Simulation summary

PBEsol ΔSCF on r2SCAN geometries run on zinc-blende InP in F-43m, Cd on In's site next to P on In's site, charge -1, atom: P with 3 In at 2.52 to 2.53 Å, 2.3 Å from the defect (remark: such values missed their lab check, which had only other elements; one k-point can split like atoms by about 0.3 eV) finished: ΔEB(P 2p) relative to the perfect crystal = -0.75 eV
HSE06 ΔSCF on r2SCAN geometries run on germanium, P–Sn complex (P_Ge–Sn_Ge), at the measured lattice, charge +1, atom: P with 3 Ge at 2.41 Å and 1 Sn at 2.56 Å, part of the defect (remark: such values missed their lab check, which had only other elements; one k-point can split like atoms by about 0.3 eV) finished: P 2p XPS chemical shift vs. P on the Ge site (q = +1) = -0.15 eV
HSE06 ΔSCF on r2SCAN geometries run on tetragonal hafnium(IV) silicate in I41/amd, P–H complex (P_Si–H_i), charge -2, atom: P with 3 O at 1.57 to 1.60 Å and 1 Si at 2.30 Å, part of the defect (remark: such values missed their lab check, which had only other elements) finished: P 2p XPS chemical shift vs. P on the Si site (q = +1) = -3.04 eV
r2SCAN ΔSCF run on gallium monophosphide, Mo substituting for Ga, charge -1, atom: P with 1 Mo at 2.34 Å and 3 Ga at 2.36 Å, 2.3 Å from the defect (remark: such values missed their lab check, which had only other elements; one k-point can split like atoms by about 0.3 eV) finished: ΔEB(P 2p) relative to the perfect crystal = -0.57 eV, initial-state component of the phosphorus 2p XPS chemical shift, referenced to the defect-free host = -0.57 eV, ΔEB(P 2p) due to final-state effects (vs. the pristine host) = 0.00 eV
r2SCAN ΔSCF run on zircon (ZrSiO4), La–P complex (La_Zr–P_Si), charge -2, atom: P with 3 O at 1.56 to 1.58 Å and 1 Si at 2.30 Å, part of the defect (remark: such values missed their lab check, which had only other elements) finished: P 2p XPS chemical shift vs. P on the Si site (q = +1) = -3.02 eV, initial-state P 2p binding-energy shift with respect to the P_Si defect with charge +1 = -2.70 eV, final-state component of the P 2p CLS (vs. P_Si with q = +1) = -0.32 eV